DFT results

DFT-LDA run on SrIrNiP2 (I-4m2, tetragonal) finished: formation energy from the elements = -0.8 eV per atom
vdW-DF2 run on TiZr4S3Se7 (P3m1) finished: formation energy from the elements = -1.4 eV per atom
r2SCAN+D3(BJ) run on Ta2NbSe6H3 (Cm, monoclinic) finished: formation energy from the elements = -0.9 eV per atom
rev-vdW-DF2 run on ZrMo2N3 (R32, rhombohedral) (remark: doubtful: it includes the strain energy of another functional's geometry) finished: formation energy from the elements = -0.9 eV per atom
HSE06 hybrid DFT run on Ta2WC2Si (I4mm) finished: formation energy from the elements = -0.2 eV per atom
HSE06 hybrid DFT run on TiIrAl3 (P3m1, trigonal) finished: formation energy from the elements = -0.6 eV per atom
MS-PBEl run on ordered TiGe0.25Si1.75 (P4mm, tetragonal) finished: formation energy from the elements = -0.3 eV per atom
HSE06 hybrid DFT run on CdHgZn4Se2Te4 (C2, monoclinic) finished: formation energy from the elements = -0.6 eV per atom
DFT-LDA run on TlTaF6 (Fm-3m, cubic) finished: formation energy from the elements = -3.1 eV per atom
DFT (PBEsol) run on La2C (P-3m1, trigonal) finished: formation energy from the elements = -0.1 eV per atom
r2SCAN meta-GGA run on SrZn2Ag3 (P6/mmm) finished: formation energy from the elements = -0.2 eV per atom
TPSS run on HfZrMoAu (P4mm, tetragonal) finished: formation energy from the elements = -0.4 eV per atom